Crystal; System; Functional; Remark; Result
vacancy-compensated Zn-doped ZrO2 (monoclinic, P21/c) with 9.38% Zn on cation sites and 4.69% vacancies on O sites; stress-free, one quasi-random Zr29Zn3O61 cell; DFT-LDA; not checked against measurements; energy relative to the polar Pca21 phase -32.8 meV per formula unit
anatase-type TiO2 containing 1 oxygen vacancy and 1 Ti-site Ba for every 12 formula units; lowest arrangement found, stress-free, space group P1, the ideal anatase cell's axes a ≤ b, single domain at 0 K and fixed strain; DFT-LDA; "the same calculation in r2SCAN+rVV10 missed its lab check; the anatase cell is partly reconstructed; the cell is polar, so this may be a frozen ferroelectric's response"; "mean static permittivity 35.5; static permittivity along a 39.1; static permittivity along b 41.1; static permittivity along c 26.4"
an extra K atom in amorphous CaMgSi2O6; charge 0, mean over cells; HSE06 on r2SCAN geometries; "not checked against measurements; a learned potential made the glass; charge or spin leaves the guest in some cells; an electronic state is unsure"; barrier to migrate 10 Å from its lowest site 2.32 eV
gaseous tetracarbonylnickel (Ni(CO)4); "O atom (bonded to C; one of 4 alike), isolated molecule"; HSE06 ΔSCF on r2SCAN+rVV10 geometries; its lab check passed, but lacked some of these elements; "core-level O 1s binding energy (from the vacuum level, calibrated to one measured line) 540.30 eV; core-level O 1s binding-energy shift (relative to O bonded to 2 H in gaseous H2O) 0.40 eV"
pair of neutral H and Cr atoms in vacuum; lowest electronic state found, spin-unrestricted; scalar-relativistic r2SCAN; -; "net number of unpaired spins (0.05 Å apart) 5; net number of unpaired spins (0.07 Å apart) 5; net number of unpaired spins (0.1 Å apart) 5; net number of unpaired spins (0.125 Å apart) 5; net number of unpaired spins (0.15 Å apart) 5; net number of unpaired spins (0.2 Å apart) 5"
amorphous SiO2 with 4.1 OH/nm²; "reaction [C4H9O3P]H* + Hf(OtBu)4 → [C4H9O3P]Hf(OtBu)3* + tBuOH (Hf(OtBu)4 = tetrakis(tert-butoxo)hafnium) at a full inhibitor layer of butylphosphonic acid (bound by BuPO3H2 + OH* → PC4H10O3* + H2O; 3.4 per nm²), 1.45 nm² cell, gas at 10 Pa"; transition-state theory on HSE06-D3(BJ)//r2SCAN+rVV10; "not checked against measurements; crowded by its periodic images; from a constrained structure, not a true saddle; one patch of a glass that a learned potential made; the slab has a lower form; the top may be a constrained point on the way into the layer; with estimated vibrations"; "Arrhenius activation energy of the reaction from the adsorbed state (250 °C) 0.71 eV; log10 of the rate constant of the reaction from the adsorbed state in s⁻¹ (250 °C) 1.9"
gaseous Ta(O)H2⁻; singlet, anion of: dihydridooxotantalum; ωB97X-D3(BJ); a ground state's spin is unsure; zero-point energy 0.336 eV
surface reaction SiH3_ads → SiH2_ads + H_ads on single-crystal Ni(111); -; r2SCAN+rVV10//rev-vdW-DF2; not checked against measurements; reaction energy (each species adsorbed separately) -0.22 eV
gaseous PtS2; name: platinum disulfide; r2SCAN-D4//ωB97X-D3(BJ); "not checked against measurements; a ground state's spin is unsure"; adiabatic ionization energy (the cation is rearranged) 9.80 eV
gas-phase dissociation InH3(SMe2)⁺ (in loosely held pieces) → InH3 + Me2S⁺; -; ωB97M-V//ωB97X-D3(BJ); "not checked against measurements; DFT may falsely share the charge between the ion's pieces"; dissociation energy at 0 K 0.94 eV
gas-phase reaction BCl2(hfac) → BCl2 + hfac; hfac: hexafluoroacetylacetonato; PBE0-D3(BJ); not checked against measurements; "bond dissociation enthalpy at 298 K 526.3 kJ/mol; reaction entropy at 298 K and 1 bar 220 J/(mol K)"
macedonite (PbTiO3); Cr in an interstitial position; r2SCAN with HSE06 band edges; "a lower state may be missing; less sure for a partly filled d or f shell; the host's gap is unsure"; "transition level above valence band (+3/+2) 0.92 eV; transition level below conduction band (+3/+2) 2.13 eV"